Calculated properties

the first intermediate in the aqueous cleavage of the Si-Sb bond of SiH2(OH)-SbH2 (a cluster model of antimony-doped silicon) by F⁻ with NH4⁺, 3 further explicit waters, etchant at 1 mol/L, its parts already together, associative path; at this point: adduct | B3LYP-D4/C-PCM | d(Si–Sb) for the bond to the leaving group 2.860 angstrom | interatomic distance between Si and F in the new bond 1.745 angstrom | angle θ between the newly formed bond and the bond to the leaving group (LG) 177 deg
the first intermediate in the aqueous cleavage of the Si-Sb bond of Si(OH)3-SbH2 (a cluster model of antimony-doped silicon) by HF2⁻, 3 further explicit waters, etchant at 1 mol/L, associative path; at this point: adduct | B3LYP-D4/C-PCM | d(Si–Sb) for the bond to the leaving group 2.615 angstrom | interatomic distance between Si and F in the new bond 1.806 angstrom | angle θ between the newly formed bond and the bond to the leaving group (LG) 86 deg